DFT results

[DFT (r2SCAN)] ScHfNb2C4 in R3m, no. 160: computed E_gap = 0.00 eV
[DFT (r2SCAN)] PrNi4B in P6/mmm, no. 191 (remark: 4f moments left out): magnetic moment = 0.00 Bohr magnetons per atom [experiment: saturation moment per atom 0.3 μB]
[DFT (r2SCAN)] FeCo3Ni3 in R3, no. 146: magnetic moment = 1.46 Bohr magnetons per atom
[r2SCAN+rVV10] BaCu2Al3 in Cmcm, no. 63: G = 55 GPa, tensile modulus = 134 GPa
[DFT (r2SCAN)] Y5Si4 in Pnma, (121) surface: WF = 2.62 eV
[DFT (r2SCAN)] Zn35FeO36 in P3m1, no. 156: site magnetic moment (max.) = 3.52 μB, μ0M = 0.06 T, magnitude of the spin polarisation P at the Fermi energy = 82 %, energy of the lowest non-ferromagnetic order relative to the ferromagnetic state = 6 meV per magnetic atom
[DFT (r2SCAN)] Hf5Zn3(104) slab in P4/mmm, no. 123: WF = 4.35 eV
[r2SCAN+U] hexagonal CoO, point defect O_i: binding energy Eb of one inserted O atom = -0.96 eV, relaxation volume Ω_rel of an interstitial oxygen atom = 0.9 Å3, change in total magnetic moment of the cell on adding one O atom = 2 μB, magnitude of the volume change on inserting one O atom = 0.95 Å3
[the study of a defect (r2SCAN, against HSE06's band edges)] GeSi7 in P-43m, interstitial Li: mid-gap defect formation energy in the most favourable chemical-potential limit = 0.49 eV, formation energy of the interstitial with the Fermi level at midgap, referenced to the pure element = -0.12 eV
[DFT (r2SCAN)] bixbyite-type Tl2O3: D_calc = 10.18 g/cm³, energy of cohesion = 3.32 eV/atom, density of states at the Fermi level = 0.048 per eV per atom [experiment: density 9.65 g/cm³ (288 to 298 K, brown form), cohesive energy 3.12 eV per atom (heats of formation)]
[r2SCAN+rVV10] Pr4UN5 in I4/m (remark: 4f moments left out): magnetic moment = 0.00 Bohr magnetons per atom
[hybrid DFT (HSE06)] CaSbO3 in R3, no. 146: computed direct band gap = 3.45 eV, bandgap calculated with spin–orbit coupling (SOC) = 3.08 eV
[DFT (r2SCAN)] Zr3Ti2Si3 in P63/mcm, no. 193, wavelength: 633, thickness: 10: yellowness (b*) = 3, chroma = 4, α_sol (flat surface) = 46 %, light transmittance τv of a layer of thickness 10 nm under daylight illumination = 19 %, width of the spectral range with hyperbolic behavior = 0.00 eV, polarization contrast in reflectance at 633 nm = 6 points
[DFT (PBEsol)] DyPt2In(10-12) slab in P63/mmc, no. 194: WF = 3.91 eV
[DFT (r2SCAN)] pyrochlore Mn2Sc2O7(110) slab: surface energy = 1.51 J/m²
[DFT (r2SCAN)] Ag2ZnSiSeS3 in Cm: G = 21 GPa, tensile modulus = 56 GPa
[DFT (r2SCAN)] Zr2Co2Ga in Immm, no. 71: D_calc = 7.69 g/cm³, decomposition energy ΔEd (compound minus competing phases) = 52 meV atom⁻¹, energy of cohesion = 5.13 eV/atom, density of states at the Fermi level = 0.67 per eV per atom
[DFT (r2SCAN)] BaY2ZnO5(011) slab in Pnma, no. 62: VBM depth below vacuum = 4.58 eV
[r2SCAN+rVV10] In4Te3 in Pnnm, (010) surface: VBM depth below vacuum = 4.86 eV
[DFT (r2SCAN)] Y4SiSe3(100) slab in I4/mmm, no. 139: surface energy = 0.66 J/m²
[DFT (r2SCAN)] Pt7SnSi2 in I4/mmm, no. 139: mean atomic volume = 15.8 Å³ per atom
[DFT (r2SCAN)] ScGe in Cmcm, no. 63: ρ(300 K) for 8 nm × 8 nm wire from r2SCAN = 16.9 μΩ·cm
[the study of doping limits (r2SCAN, against HSE06's band edges)] HgGa4P4Se in R3m: EC − EF at the n-type doping limit = 0.637 eV, lowest Fermi level attainable by p-type doping, referenced to the VBM = 0.54 eV
[DFT (r2SCAN)] Ga15PN16(111) slab in Im-3m, no. 229 (remark: perhaps lowered by a distortion): surface energy = 0.64 J/m²